rev-vdW-DF2 run on amorphous SiO2 with 4.1 OH per nm², band of the twist of CH2 bonded to C and O (one mode per cell) at the reacting site after the step O-H* + SiMe3(OEt) → O-SiMe2(OEt)* + CH4, 1.5 nm² cell (remark: such values missed their lab check in r2SCAN+rVV10; one small patch, and a learned potential made the glass; the product may have lower forms) finished: harmonic wavenumber = 1270 cm-1